Calculated properties

| Compound | Symmetry | Theory | Calculated bandgap [eV] |
|---|---|---|---|
| FePd2 | P-3m1 | r2SCAN meta-GGA | 0.00 |